DFT results

compound & space group & case & method & work function [eV] \\
\hline
AuSbSn$_3$(001) surface & P2$_1$/c, #14 & 17.8 Å thin film & HSE06 & 4.17 \\
Hf$_4$IrRu$_3$ & - & (100)-oriented film, ~11 Å thick ({110} of the parent cubic lattice) & PBEsol & 4.46 \\
InZnZr$_2$ & - & (100)-oriented film, thickness ≈ 11 Å, indexed as {110} in the underlying tetragonal cell, Ga substituted for the outermost In & HSE06 & 3.75 \\
Ti$_2$C (dititanium carbide) & - & (100)-oriented film, roughly 10 Å in thickness, outermost Ti sites occupied by Ta & rev-vdW-DF2 & 3.75 \\